DFT results

Compound	Space group	Case	Functional	Formation energy [eV]
InB5Al2N8	I-4m2, No. 119	neutral aluminum-on-boron antisite defect (Al_B) (4-fold site), 32-site supercell, all Δμ = 0 relative to the elemental phases	DFT-PBEsol	-1.27